At the HSE06 level, triclinic Ca3Ga4O9 [P-1] shows a net magnetic moment of 0.00 μB per atom.
At the r2SCAN level, tetragonal AgCuCdSnSe4 [I-4] shows a bulk modulus of 55 GPa.
According to DD-RSH-CAM with spin-orbit coupling, double perovskite NaLaMgTeO6 has a calculated excess of the least direct gap over the band gap by DD-RSH-CAM of 0.01 eV.
According to r2SCAN, LuMg2Cr3S8 [R-3m] has a density of 3.78 g/cm³, an energy above competing phases of 38 meV/atom and a cohesive energy of 4.41 eV/atom.
According to r2SCAN, monoclinic Sc3RhC4 [C2/m] has a formation energy of -0.62 eV per atom.
At the r2SCAN level, Y2NiAlGe5 [Amm2] shows a bulk modulus of 89 GPa.
At the r2SCAN level, trigonal Sc35NbSb18P18 [P3m1] shows a largest atomic moment of 0.48 μB, a magnetisation of 0.00 T, a size of the spin polarisation at Fermi level of 0.00 % and a lead of parallel spins over the best other order of -13 meV per magnetic atom.
According to r2SCAN, Ti8Pb [I4/mmm] has a bulk modulus of 106 GPa.